{"formula": "unimolecular decomposition of TeOF₂(g) to TeOF(g) and F(g)", "xc": "ωB97M-V//ωB97X-D3(BJ)", "remark": "not checked against measurements", "bond strength (BDE, 0 K) [eV]": 4.07}
{"formula": "Σ55 (756)[11-2] symmetric tilt grain boundary in bcc W", "xc": "RPBE", "remark": "the same calculation in r2SCAN missed its lab check", "grain boundary formation energy [J/m2]": 2.435}
{"formula": "substrate-free HfO₂ film 8 cation layers thick, cut parallel to the (100) plane of the tetragonal P42/nmc crystal", "case": "indices w.r.t. 3.6×3.6×5.2 Å cell, O swapped for 2 F on both sides, 3× per side per 37 Å²", "xc": "r2SCAN+rVV10", "remark": "not checked against measurements; it may have no barrier to the lower form; only metastable", "avg. bond length (cation layer no. 7 from the higher-vacuum-level surface) [Å]": 2.135, "avg. bond length (cation layer no. 8 from the higher-vacuum-level surface) [Å]": 2.050}
{"formula": "OH-terminated a-SiO₂, 4.1 OH/nm²", "case": "etch step (*O)2SiF(OH) + HCl(g) → (*O)2SiClF + H2O(g) (HCl replacing OH), initial Si site coordination: 1 F at 1.59 Å + 3 O at 1.59/1.61/1.63 Å, A_cell = 1.45 nm²", "xc": "RPBE//r2SCAN+rVV10", "remark": "not checked against measurements; one patch of a glass that a learned potential made; one site of one small amorphous model; the reference surface relaxed to a lower form; the surface is metastable, as it has a lower form", "adsorption energy before reaction (negative if bound) [eV]": 0.04, "energy of the separated products relative to the separated reactants [eV]": 0.35, "ΔE from separated reactants to adsorbed products, prior to desorption [eV]": 0.13, "desorption energy of the volatile product [eV]": 0.21}
{"formula": "β-silicon carbide", "case": "Ta interstitial (Taᵢ), charge state +3, free-carrier scattering neglected", "xc": "PBEsol (partly with r2SCAN force constants) + T-matrix and Boltzmann transport", "remark": "the same calculation in r2SCAN missed its lab check on dopants that give free carriers; the defect's scattering is probably a little low; may not be converged in the phonon mesh; from a small supercell, whose images affect the defect strongly; rough, as a distortion around the defect is nearly unstable", "κ_lat(300 K) at a defect concentration of 1×10¹⁷ cm⁻³ [W/mK]": 476, "phonon thermal conductivity at 300 K and a defect density of 1 × 10¹⁸ cm⁻³ [W/mK]": 434, "300 K lattice thermal conductivity at a defect density of 1E19 cm-3 [W/mK]": 287, "lattice thermal conductivity at 300 K for a defect concentration of 1 × 10²⁰ cm⁻³ [W/mK]": 102}
{"formula": "cubic diamond (carbon)", "case": "Tc on a lattice site (TcC), ground-state configuration in each charge state", "xc": "HSE06 hybrid DFT", "(-1/0) level relative to the valence band maximum [eV]": 2.98, "linear pressure coefficient of ε(0/-1) − E_VBM [meV/GPa]": 1, "pressure coefficient of the depth of the (0/-1) charge transition level below the conduction band edge [meV/GPa]": 5}
{"formula": "InGaZnO₄ quenched into the amorphous state at 3 K ps⁻¹", "case": "In atom (neighbours O at 2.08, 2.11, 2.17, 2.18, 2.33 and 2.51 Å; nearest metal Ga at 3.18 Å; 3.87 Å from the defect) at interstitial H (charge 0; as H on metal; nearest metals Zn at 1.7 Å, Zn at 1.8 Å, Ga at 2.9 Å, Zn at 3.4 Å and Zn at 3.5 Å)", "xc": "HSE06 on r2SCAN geometries", "remark": "a learned potential made the glass; this form is never the stable one in HSE06", "s-projected atomic spin population (PAW sphere) [electrons]": -0.004, "p-orbital spin population in the atom's PAW sphere [electrons]": -0.002, "d component of the site-projected spin magnetisation (PAW sphere) [electrons]": 0.001}
{"formula": "gas-phase ligand-exchange reaction Ni(CH₂CHCH₂)₂ + Zn(C₂H₅)₂ → Ni(CH₂CHCH₂)(C₂H₅) + Zn(CH₂CHCH₂)(C₂H₅)", "xc": "ωB97X-D3(BJ)", "entropy of activation at 298 K with respect to the free reactants (singlet channel, 1 bar standard state) [J/(mol K)]": -192.0, "ΔZPE‡ (singlet, relative to separated reactants) [kJ mol⁻¹]": 2.9}
{"formula": "vapor-phase Co(CO)₄ splitting into neutral Co(CO)₃ and CO fragments", "xc": "PBE0-D3(BJ)//ωB97X-D3(BJ)", "remark": "not checked against measurements", "bond strength (BDE, 0 K) [eV]": 1.26}
{"formula": "isolated neutral Rb–Zr atom pair", "case": "head-on impact, CM-frame energies, lowest electronic state obtained", "xc": "scalar-relativistic ωB97M-V", "remark": "not checked against measurements", "minimum internuclear distance at a collision energy of 1 eV [Å]": 2.375, "minimum internuclear distance at a collision energy of 3 eV [Å]": 2.110, "minimum internuclear distance at a collision energy of 10 eV [Å]": 1.801, "minimum internuclear distance at a collision energy of 30 eV [Å]": 1.505, "minimum internuclear distance at a collision energy of 100 eV [Å]": 1.183, "minimum internuclear distance at a collision energy of 300 eV [Å]": 0.904}
{"formula": "otherwise H-terminated Si(110)", "case": "reaction SiH2(g) → SiH2* (addition to dangling bonds; the Si atom bridges the two sites) at two bonded surface atoms (bare Si and bare Si), lateral cell area of 1.25 nm²", "xc": "RPBE//r2SCAN+rVV10", "remark": "not checked against measurements; a structure isn't fully relaxed", "reaction energy with the separated reactants as the zero of energy, to the product [eV]": -2.77}
{"formula": "O_i in amorphous In₂O₃", "case": "at a site where it rests at charge 0 as a peroxide ion, with O bonded to In at 2.17 Å, In at 2.46 Å, In at 2.46 Å, and O bonded to In at 2.12 Å, In at 2.22 Å, Fermi level at the conduction band minimum, against ½O2", "xc": "DD-PBE0", "remark": "a learned potential made the glass; not checked against measurements, and a related check on crystals missed; one site in one model; includes a lasting rearrangement of the glass", "formation energy of the defect in the 0 charge state [eV]": 0.89, "formation energy of the defect in the -2 charge state [eV]": -0.37}
{"formula": "hafnon (hafnium silicate)", "case": "Si-on-Hf antisite defect (SiHf), charge 0, Cs symmetry, local vibrational mode: the 4th highest of 4, mostly of atoms other than the defect's Si, in a phonon gap", "xc": "r2SCAN meta-GGA", "remark": "its lab check passed, but had no case like this; the structure may be metastable in r2SCAN; may lie within the host's longitudinal optical band", "²⁸Si→³⁰Si isotope shift of the harmonic frequency for the defect's Si atom [cm⁻¹]": -0.9, "change in harmonic vibrational frequency on ¹⁸O labelling of one ¹⁶O lying 1.74 Å from the Si of the defect [cm⁻¹]": -18.3}
{"formula": "gas-phase ion-pair formation e⁻ + GaMe(OMe)2 → Ga(OMe)2⁺ + CH3⁻ + e⁻", "xc": "ωB97M-V//ωB97X-D3(BJ)", "remark": "not checked against measurements", "thermochemical threshold at 0 K [eV]": 10.61}
{"formula": "gaseous Al2Cl6 in the saturated vapor over solid AlCl3", "case": "layered structure, space group C2/m, 2 formula units per primitive cell", "xc": "PBE0-D4//rev-vdW-DF2", "remark": "the same calculation in rev-vdW-DF2 missed its lab check on differences between like compounds; melting and decomposition are ignored", "mole fraction at T(P_vap = 1 Torr)": 1}
{"formula": "near-interface N_O in an a-HfO₂/a-InGaZn₄O₇ stack", "case": "2.7 Å into the a-InGaZn₄O₇ from interface 1", "xc": "HSE06 hybrid DFT", "remark": "one site in one model; the glass itself may hold the carrier; this method missed its lab check", "ε(0/-1) − E_VBM, a-InGaZn₄O₇ [eV]": 1.94}
{"formula": "bare TiN(100) slab", "case": "benzotriazole adsorbed, slab cell with a surface area of 1.16 nm²", "xc": "RPBE//r2SCAN+rVV10", "remark": "not checked against measurements", "adsorption energy of the intact molecule, negative when bound [eV]": 0.22}
{"formula": "HBr on an isolated h-BN monolayer (no support)", "case": "associative (non-dissociative) adsorption at 0.74 nm⁻²", "xc": "rev-vdW-DF2//r2SCAN+rVV10", "remark": "not checked against measurements", "adsorption energy (negative if bound) [eV]": -0.19}
{"formula": "Ir (iridium)", "sg": "Fm3̄m, No. 225", "case": "bound vacancy–boron pair, B in 5-fold Ir coordination", "xc": "r2SCAN+rVV10 on rescaled r2SCAN geometries", "remark": "not checked against measurements", "ZPE-uncorrected E_bind(B_i–vacancy) with attraction taken as positive [eV]": 1.19, "Eb(B–vacancy) for interstitial B (positive = bound, incl. r²SCAN ZPE) [eV]": 1.22}
{"formula": "the reaction HCOOH* → HCO* + OH* on Mo(110) precovered with 1.7 PhEt per nm²", "case": "1.75 nm² cell, PhEt: ethylbenzene", "xc": "rev-vdW-DF2", "remark": "not checked against measurements; the search may have missed a lower arrangement of the layer", "reaction energy at infinite separation of the adsorbed species [eV]": -1.32}
{"formula": "gas-phase reaction Al(CH3CH(CH3)O)(CH3)2 + Si(OH)(OSiH3)3 → Al(OSi(OSiH3)3)(CH3)2 + CH3CH(CH3)OH", "case": "second reactant: a molecular model of a lone silanol; surface modeled: silica", "xc": "PBE0-D3(BJ)//ωB97X-D3(BJ)", "remark": "not checked against measurements; the pair has a much lower bound form, so the molecule may stay on the site instead; the new group bends back onto the metal, which a surface may not allow", "ΔH_rxn at 298 K [kJ mol⁻¹]": -36.7}
{"formula": "a-In-Ga-O (cation ratio In:Ga = 3:1)", "case": "O atom (bonded to 3 In; to 4 In without the defect; 2.83 Å from the defect) at an O vacancy holding two H (charge +2; as one H on metal and a hydroxyl; the missing O was bonded to 1 In and 2 Ga; nearest metals In at 1.8 Å, Ga at 1.8 Å, Ga at 2.7 Å, Ga at 2.9 Å and Ga at 3.5 Å)", "xc": "HSE06 on r2SCAN geometries", "remark": "such values missed their lab check; a learned potential made the glass", "¹⁷O quadrupolar coupling constant C_Q [MHz]": 4.38}
{"formula": "the reaction cyclo[C(CH2CH3)(SiCl3)CHCHCHCH]* → cyclo[C(CH2CH3)(SiCl2)CHCHCHCH]* + Cl* on Si-terminated IrSi(011) (axes b < a < c)", "xc": "harmonic transition-state theory on r2SCAN+rVV10//rev-vdW-DF2", "remark": "the same calculation in rev-vdW-DF2 missed its lab check on barriers", "log10 of the rate constant of the forward reaction in s⁻¹ at 200 °C": -9.0, "log10 of the rate constant of the forward reaction in s⁻¹ at 300 °C": -5.1, "log10 of the rate constant of the forward reaction in s⁻¹ at 400 °C": -2.4, "lg(k_rev/s⁻¹) at 300 °C, site-normalised, unit coverages": -22.4, "log10 of the fraction of gas-phase collisions with the surface that lead to reaction at 300 °C": -5.9}
{"formula": "reaction HCl* + O* → OH* + Cl* on Al-terminated θ-CuAl2(001)", "xc": "harmonic transition-state theory on r2SCAN+rVV10//rev-vdW-DF2", "remark": "the same calculation in rev-vdW-DF2 missed its lab check on barriers; a lower minimum than the products' lies just after the saddle; no saddle, as the path falls straight to the products", "lg(k_rev/s⁻¹) at 300 °C, site-normalised, unit coverages": 5.9}
{"formula": "aluminum and phosphorus co-doped HfO₂, monoclinic P21/c polymorph, 6.25% and 6.25% of cation sites respectively", "case": "zero external stress, random alloy modelled by one Hf₂₈Al₂P₂O₆₄ SQS", "xc": "HSE06 hybrid DFT", "remark": "not checked against measurements", "calculated electronic band gap (counting any defect levels) [eV]": 5.8}
{"formula": "zincite (zinc oxide)", "case": "H–N complex (Hᵢ–N_{O}), charge 0, atom: O with 4 Zn at 1.97 to 1.99 Å, 2.8 Å from the defect", "xc": "r2SCAN ΔSCF", "remark": "such values missed their lab check", "O 1s core-level binding energy shift from the defect-free crystal [eV]": -0.08, "initial-state contribution to the O 1s core-level shift relative to the perfect crystal [eV]": -0.08, "screening contribution to the O 1s binding-energy shift with respect to the pristine crystal [eV]": 0.00}
{"formula": "monoclinic zirconia", "sg": "P2₁/c, No. 14", "case": "substitutional S on the O site (SO), O site, CN = 3 (Zr), d_avg = 2.09 Å, M = 1 μB (q = +1), 0 μB (q = 0)", "xc": "HISS", "remark": "it has rearranged away from the named sites; one charge is never the lowest (negative U); this method missed its lab check", "(0/+1) level relative to the valence band maximum [eV]": 2.08, "(0/+1) level's depth below the conduction band minimum [eV]": 4.06}
{"formula": "N dangling bond (backed by two Si) with added H near the interface of SiO2 on Si3N4 (model 2)", "case": "0.9 Å into the a-Si₃N₄ from interface 2", "xc": "HSE06 hybrid DFT", "remark": "one site in one model; a lower structure may be missing; not checked against measurements", "energy change on passivation, atoms exchanged with H₂ molecules, Fermi level at midgap of amorphous Si₃N₄ (negative if exothermic) [eV]": -1.39}
{"formula": "CH₂CO(ads) on CoSi₂(111) with Si termination", "xc": "rev-vdW-DF2", "remark": "this method missed its lab check on binding energies", "harmonic Gibbs free energy of adsorption at 10 Pa and 200 °C [eV]": -0.31, "harmonic Gibbs free energy of adsorption at 10 Pa and 300 °C [eV]": -0.03, "harmonic Gibbs free energy of adsorption at 10 Pa and 400 °C [eV]": 0.25}
{"formula": "interstitial Zn atom in phosphosilicate glass with P/Si ratio 1/8", "case": "mean of per-cell minimum-energy sites", "xc": "PBEsol on r2SCAN geometries", "remark": "not checked against measurements; the glass is a bond-switching model", "(0/+2) level relative to the valence band maximum [eV]": 2.15}
{"formula": "free-standing 1T-HfSe₂ monolayer with Ti at the Hf site", "xc": "HSE06 hybrid DFT", "remark": "such sites, shapes and spins missed their lab check", "M_tot (spin only, q = +2) [μ_B]": 0.0, "Ti–Se bond length to the nearest neighbor (q = +2) [Å]": 2.39, "Bader charge of the Ti atom in charge state +2 [e]": 1.74, "M_tot (spin only, q = 0) [μ_B]": 0.0, "Ti–Se bond length to the nearest neighbor (q = 0) [Å]": 2.58, "Bader charge of the Ti atom in charge state 0 [e]": 1.82}
{"formula": "clean (110) surface of RuAl", "case": "surface Ru atom (bonded to 6 Al and 4 Ru, and to Cl of the adsorbate; 0.1 Å above the adsorbate-free surface's top heavy atom; one of 4 alike) beside reacted Cl2 (split into 2 × Cl (on Al and Ru)), adsorbed at an areal density of 1.00/nm²", "xc": "r2SCAN ΔSCF on r2SCAN+rVV10 geometries", "remark": "its lab check passed, but had no case like this; other products may be lower", "XPS chemical shift of Ru 3d5/2 from the substrate component [eV]": -0.01, "Ru 3d5/2 core-level shift excluding final-state screening, relative to the same line of the substrate [eV]": 0.11, "final-state contribution to the Ru 3d5/2 core-level shift relative to the substrate peak [eV]": -0.12}